Computed values

the relaxation of a second structure type (r2SCAN) run on rhombohedral LiCuF2 in #166 finished: DFT band gap change on transformation to the chalcopyrite structure = -2.10 eV, relative volume change on going to the chalcopyrite phase = 9.9 %